DFT results

Rh(111) + 8.0 I/nm² (adsorbed on the bare surface), 0.75 nm² surface cell / r²SCAN+rVV10 (remark: r2SCAN+rVV10's magnetism here may be an artefact) / average Bader charge, before surface modification, on surface Rh atoms that receive 1 added I: -0.05 e / q_Rh from Bader analysis, averaged over surface Rh with 1 bonded added I, after modification: 0.01 e / pre-modification average Rh–Rh back-bond distance (bonds that remain unbroken) at surface Rh sites that bind 1 added I: 2.668 Å / mean bond distance from surface Rh carrying 1 added I to its back-bonded Rh neighbors, intact bonds, after modification: 2.671 Å